DFT results

Q: What does r2SCAN+rVV10 give for a neutral tellurium monovacancy (site 1 of 3) in a sheet of PtPdTe3Se (24-atom cell, μ_i = μ_i(pure element))?
A: The formation energy is 1.47 eV.

Task: estimate the r2SCAN+rVV10 result for a neutral zinc antisite on the magnesium site (site 2 of 2) in ordered Mg0.5Zn0.5O in P-421m, No. 113 (32-atom cell, μ_i = μ_i(pure element)).
Answer: formation energy 2.38 eV

Q: What does SCAN+rVV10 give for a neutral rhodium antisite on the iridium site in Ir4Rh5 in I4/mmm, No. 139 (27-atom simulation cell, Rh-rich chemical potentials) (remark: doubtful: it includes the strain energy of another functional's geometry)?
A: The formation energy is -0.04 eV.

Q: What does PET-OMat-S+D3(BJ) (machine-learned potential) give for a neutral aluminum antisite on the arsenic site (site 7 of 7) in In3Al5PAs7 in Pm, No. 6 (32-atom cell, μ_i = μ_i(pure element))?
A: The formation energy is 3.08 eV.